First-principles data

Formula & Symmetry & Method & Remark & Formation energy from the elements [eV atom⁻¹] & measured \\
\hline
La2Co17C3 & R-3m & GGA-PBE & - & 0.02 & - \\
Ti$_{2}$PtZn & P4/mmm & SCAN & doubtful: it includes the strain energy of another functional's geometry & -0.69 & - \\
ordered AlAs$_{0.5}$Sb$_{0.5}$ & P-4m2 & rVV10 & doubtful: it includes the strain energy of another functional's geometry & -0.29 & - \\
Sr2N & R-3m & WC & doubtful: it includes the strain energy of another functional's geometry & -0.62 & - \\
Heusler Ru$_{2}$FeSi & - & GGA-PBE & - & -0.35 & - \\
ordered Ge$_{0.5}$Si$_{0.5}$AsCl & Pmm2 & r2SCAN+D3(BJ) & - & -0.06 & - \\
Mg$_{2}$Fe$_{5}$GeC$_{2}$ & P4/mbm & GGA-PBE & - & 0.03 & - \\
ordered PbS$_{0.5}$Se$_{0.5}$ & P3m1 & TPSS & - & -0.47 & - \\
tungstic oxide & Pm-3m & r²SCAN & - & -2.27 & formation enthalpy = -843 kJ/mol (ReO3 type) \\
hafnium(IV) chloride & C2/c & r2SCAN+D3(BJ) & doubtful: it includes the strain energy of another functional's geometry & -2.16 & HfCl4 (P2/c): formation enthalpy = -236.66 kcal/mol (298 K, chlorination calorimetry) \\
copper antimony disulphide & P3m1 & GGA-PBEsol & - & -0.06 & CuSbS2 (Pnma): formation enthalpy = -119 kJ/mol (298 K, EMF) \\
ordered Ga$_{0.75}$Al$_{0.25}$P$_{0.5}$As$_{0.5}$ & P3m1 & optB88-vdW & doubtful: it includes the strain energy of another functional's geometry & -0.44 & - \\
KO4I & I41/a & GGA-PBEsol & doubtful: it includes the strain energy of another functional's geometry & -0.79 & formation enthalpy = -112.8 kcal/mol (298 K) \\
Zr$_{3}$Al & Pm-3m & GGA-PBE & - & -0.30 & - \\
Y$_{2}$InAl$_{2}$N$_{5}$ & R3m & GGA-PBEsol & - & -1.03 & - \\
BaGeO3 & P63/mmc & GGA-PBE & - & -2.17 & - \\